Calculated properties

At the RPBE level, substitutional Ti on Al sites at the Σ5 (210)[001] STGB in L1₂ Al3Sc (segregant areal density 0.89 nm^-2) (remark: not checked against measurements) shows a ΔE_seg, most stable site, referenced to the like site in bulk Al3Sc (negative for binding) of -0.47 eV.